According to PBE, Ru$_{2}$SiTi in Fm$\bar{3}$m has a formation energy of -0.87 eV per atom. At the PBEsol level, Mn$_{2}$P$_{3}$Sc$_{3}$ in P4/nmm shows a formation energy of -1.17 eV per atom.